[PET-OMat-S (machine-learned potential)] rhombohedral ordered Zn₀.₂₅Cd₀.₇₅S₀.₂₅Te₀.₇₅ (R3m): formation energy = -0.49 eV/atom
[r2SCAN+SOC] Ta2MoN3 (P-62m): formation energy = -1.04 eV/atom